* (100) silicon substrate, originally bare with buckled dimers in a p(2×2) pattern, that has taken up 3.4 × 10¹⁴ H atoms cm⁻², recoil ejection of H from the surface, individual trajectory of hydrogen recoiling perpendicularly outward from the very top of the slab, initial kinetic energy 3.7 eV, 1 H–Si bond to the surface, 0 K, 1.18 nm² cell: r2SCAN molecular dynamics maximum restoring force F_max on H 2.89 eV/Å, vertical distance risen by H at the point of strongest force 0.53 angstrom, emission angle with respect to the normal at the moment the hydrogen escapes the surface 27 degrees, lateral KE of the ejected H as it comes clear 0.05 eV, E_kin of the slab at the instant the ejected H clears the surface 0.03 eV, maximum atomic displacement in the slab as the H atom clears the surface 0.08 angstrom